Simulation summary

monoclinic HfO2, N interstitial paired with Ta at the Hf position (N_{i}–Ta_{Hf})
functional: HSE06
remark: Ta_Hf–N_i can rearrange into a lower defect; N_i(-3) can rearrange into a lower defect; the host may rearrange around N_i(-3); N_i can rearrange into a lower defect
pair binding energy for n-type limit, EF = Ec (isolated defects minus complex): -0.11 eV